DFT results

Calculations on an ordered substitutional alloy with Mg occupying 1/16 of the Ge sites in Ge (space group Fd-3m) (Ge15Mg (F-43m), uncharged cell) with r²SCAN yield a mean a-axis lattice parameter in terms of the host cell of 5.734 Å and a solute-induced change in volume ΔV per atom of magnesium, referenced to the pure matrix of 9.9 Å3. Calculations on an ordered substitutional alloy with Mg occupying 1/8 of the Al sites in AlN (space group P63mc) (wurtzite, charge-neutral Al7MgN8 supercell, space group P3m1) with GGA-PBEsol yield a mean a-axis lattice parameter in terms of the host cell of 3.144 Å and an average lattice parameter c referred to the host unit cell of 5.037 Å. Calculations on an ordered substitutional alloy with B occupying 1/8 of the Si sites in Si (space group Fd-3m) (Si7B (P-43m), uncharged cell) with RPBE yield a mean a-axis lattice parameter in terms of the host cell of 5.291 Å. Calculations on an ordered substitutional alloy with Al occupying 1/4 of the Ga sites in GaAs (space group F-43m) (Ga3AlAs4 (P-43m), uncharged cell) with GGA-PBEsol yield a mean a-axis lattice parameter in terms of the host cell of 5.666 Å.